Simulation summary

PBEsol predicts that Si: silicon with 2 B added and 3 Si removed, structure ea255c has an E_rel (start = 0) of 0.50 eV.
PBEsol gives HfO2: polar orthorhombic HfO2 with 1 H added, in charge state +1, structure c3eca4 an E_rel (start = 0) of -0.85 eV.
PBEsol predicts that ZrO2: monoclinic ZrO2 with 3 C and 1 H added, and 2 O removed, in charge state +1, structure ff0d18 has an E_rel (start = 0) of -0.13 eV.
PBEsol gives SiC: 4H-SiC with 2 Al and 1 C added, and 3 Si removed, in charge state −2, structure d86706 an E_rel (start = 0) of -0.12 eV.
PBEsol gives AlN: AlN with 1 C, 2 Sc and 1 H added, and 2 Al and 1 N removed, in charge state +1, structure 21eed2 an E_rel (start = 0) of -0.10 eV.
PBEsol predicts that InP: the InP(110) surface with 2 O and 4 H added, and 1 P removed, structure 0a2e3a has an E_rel (start = 0) of -2.10 eV.
PBEsol predicts that Cu: the Cu(111) surface with 2 Cu and 1 Si added, structure 8effdd has an E_rel (start = 0) of 0.05 eV.
PBEsol predicts that SiO2: α-quartz with 1 B, 1 Na and 1 H added, and 1 O removed, in charge state +2, structure fb2570 has an E_rel (start = 0) of 0.46 eV.
PBEsol predicts that TiN: the TiN(001) surface with 1 C, 1 O and 2 H added, and 1 Ti removed, structure a44e29 has an E_rel (start = 0) of -1.40 eV.
PBEsol predicts that MoS2: monolayer MoS2 with 1 Mo and 3 Si added, structure 06b8e2 has an E_rel (start = 0) of -2.61 eV.
PBEsol predicts that BN: monolayer hexagonal BN with 1 B, 1 F and 1 O added, and 2 N removed, structure d7e28b has an E_rel (start = 0) of -0.36 eV.
DFT (r2SCAN) gives MgO: MgO with 2 B and 1 C added, and 1 Mg removed, in charge state −2, structure 54451d an E_rel (start = 0) of -3.43 eV.